Task: estimate the G0W0@ωB97X-D3(BJ)//ωB97X-D3(BJ) result for gaseous P(NHMe)3 (name: tris(methylamino)phosphine) (remark: not checked against measurements).
Answer: electron binding energy of occupied level 15, numbered downward from the highest with degenerate levels taken together 21.4 eV, electron binding energy of occupied level 16, numbered downward from the highest with degenerate levels taken together 21.9 eV, electron binding energy of occupied level 17, numbered downward from the highest with degenerate levels taken together 22.4 eV, electron binding energy of occupied level 18, numbered downward from the highest with degenerate levels taken together 27.0 eV and electron binding energy of occupied level 19, numbered downward from the highest with degenerate levels taken together 28.3 eV